DFT results

Compound, Space group, Case, Theory, Work of adhesion to Al(111) (r2SCAN+rVV10) [J m-2], Adhesion-to-cohesion ratio for contact with aluminum (111) at the r²SCAN-rVV10 level, r2SCAN+rVV10 interfacial energy with Al(111) [J m-2]
NiCuAl3, P-3m1, partner: Al(111), r2SCAN+rVV10, 2.12, 0.96, 0.71